Within r²SCAN+rVV10, HfInLiSe6Te in C2 is found to have an average volume per atom of 25 Å3/atom.
Within r2SCAN, Pt8Ag14F in P2/m is found to have an average volume per atom of 16 Å3/atom.